Simulation summary

Crystal & Space group & Case & Theory & Remark & Result \\
\hline
ilmenite-type MnCoO$_{3}$ & - & under biaxial strain of +1.6% in the (0001) plane, other dimensions fixed & MACE-MPA-0 (machine-learned potential) & not the ground state & total energy per atom referenced to zero strain 6.199 meV atom⁻¹; average of the two in-plane principal stresses (tension taken as positive) 5.859 GPa \\
Cu$_{3}$Ni$_{2}$ & C2/m & +1.5% biaxial strain parallel to (100) & EAM (force field) & - & total energy per atom referenced to zero strain 3.972 meV atom⁻¹; average of the two in-plane principal stresses (tension taken as positive) 3.589 GPa \\
FeRuBi$_{2}$O$_{6}$ & R3 & under uniaxial strain of +3.6% in the [0001] direction, other dimensions fixed & MACE-MPA-0 (machine-learned potential) & doubtful: the cells may differ in a second way, such as a distortion that only some of them made, so their differences needn't come from the stated change & total energy per atom referenced to zero strain 2.716 meV atom⁻¹; σ (uniaxial, tension positive) 2.906 GPa \\
monoclinic nickel diphosphide & - & -0.8% biaxial strain parallel to (100) & GGA-PBEsol & - & total energy per atom referenced to zero strain 2.536 meV atom⁻¹; average of the two in-plane principal stresses (tension taken as positive) -3.541 GPa \\
CoCuAl2 & Cmme & +3% biaxial strain in the (001) plane & GGA-PBE & doubtful & total energy per atom referenced to zero strain 21.23 meV atom⁻¹; average of the two in-plane principal stresses (tension taken as positive) 9.027 GPa \\
zinc germanium dinitride & R3m & -0.8% biaxial strain parallel to (0001) & DFT-LDA & - & total energy per atom referenced to zero strain 1.839 meV atom⁻¹; average of the two in-plane principal stresses (tension taken as positive) -3.177 GPa \\
VHfN$_{2}$F$_{2}$ & Pm & +0.75% shear, axes [100] and [010] & PET-OMat-S (machine-learned potential) & - & total energy per atom referenced to zero strain 0.086 meV atom⁻¹; shearing stress 0.323 GPa \\
spinel nickel cobalt sulphide & - & uniaxial [001] strain of +3% & PET-OMat-S (machine-learned potential) & - & total energy per atom referenced to zero strain 5.688 meV atom⁻¹; σ (uniaxial, tension positive) 4.412 GPa \\
MoWO$_{6}$ & P4cc & uniaxial [001] strain of +1.5% & SevenNet-0 (machine-learned potential) & - & total energy per atom referenced to zero strain 1.283 meV atom⁻¹; σ (uniaxial, tension positive) 1.807 GPa \\
SnSi3Ge4 & Amm2 & +2.4% biaxial strain in the (010) plane & MACE-MPA-0 (machine-learned potential) & - & total energy per atom referenced to zero strain 9.514 meV atom⁻¹; average of the two in-plane principal stresses (tension taken as positive) 2.606 GPa \\
MgSn2O3 & P21/m & -1.2% uniaxial strain along [010] & PET-OMat-S+D3(BJ) (machine-learned potential) & - & total energy per atom referenced to zero strain 0.509 meV atom⁻¹; σ (uniaxial, tension positive) -0.694 GPa \\
SnWSe$_{4}$ & P-6m2 & +1.2% biaxial strain parallel to (0001) & rev-vdW-DF2 & doubtful & total energy per atom referenced to zero strain 2.792 meV atom⁻¹ \\
HfSi$_{2}$O$_{6}$ & C222 & +1.2% shear, axes [100] and [001] & GGA-PBEsol & - & total energy per atom referenced to zero strain 0.118 meV atom⁻¹; shearing stress 0.175 GPa \\
cubic lanthanum aluminium oxide & Pm-3m & +4.5% biaxial strain parallel to (111) & PBE+D3(BJ) & - & total energy per atom referenced to zero strain 56.87 meV atom⁻¹; average of the two in-plane principal stresses (tension taken as positive) 17.41 GPa \\
FePt2Ni & Pmmm & -1.2% uniaxial strain along [001] & MACE-MPA-0 (machine-learned potential) & - & total energy per atom referenced to zero strain 1.613 meV atom⁻¹; σ (uniaxial, tension positive) -3.229 GPa \\
Hg5Se4Te & I-4m2 & +0.5% uniaxial strain along [100] & GGA-PBEsol & - & total energy per atom referenced to zero strain 0.092 meV atom⁻¹; σ (uniaxial, tension positive) 0.203 GPa \\
MoSe2 & - & sheet, -1% biaxial strain in its plane & Stillinger-Weber (force field) & - & total energy per atom referenced to zero strain 2.736 meV atom⁻¹; average in-plane stress (tensile positive) -1.415 N/m \\
rubidium graphite & Fddd & uniaxial [010] strain of -1.2% & PET-OMAD-S (machine-learned potential) & - & total energy per atom referenced to zero strain 3.461 meV atom⁻¹; σ (uniaxial, tension positive) -7.003 GPa \\
stishovite (silicon(IV) oxide) & - & +2.4% shear, axes [100] and [001] & PET-MAD-S 1.6 (machine-learned potential) & - & total energy per atom referenced to zero strain 3.529 meV atom⁻¹; shearing stress 6.096 GPa \\
Ti$_{3}$ZrO$_{8}$ & C222 & -1.2% biaxial strain parallel to (100) & GFN1-xTB (tight binding) & - & total energy per atom referenced to zero strain 1.898 meV atom⁻¹; average of the two in-plane principal stresses (tension taken as positive) -2.369 GPa \\
antifluorite sodium monoxide & - & +3% shear, axes [001] and [110] & GGA-PBEsol & - & total energy per atom referenced to zero strain 1.017 meV atom⁻¹; shearing stress 0.774 GPa \\
BiGe$_{2}$SbS$_{5}$ & - & two-dimensional crystal, in-plane strain: +2.25%, biaxial & GGA-PBEsol & - & total energy per atom referenced to zero strain 7.664 meV atom⁻¹; average in-plane stress (tensile positive) 3.712 N/m \\
Zr4CoAu & I422 & +2.4% shear strain between [100] and [001] & PET-MAD-S 1.6 (machine-learned potential) & - & total energy per atom referenced to zero strain 1.301 meV atom⁻¹; shearing stress 0.886 GPa \\
Zn$_{2}$MgO$_{3}$ & P3m1 & -1% biaxial strain parallel to (0001) & rigid-ion Morse (force field) & - & total energy per atom referenced to zero strain 1.284 meV atom⁻¹; average of the two in-plane principal stresses (tension taken as positive) -1.785 GPa \\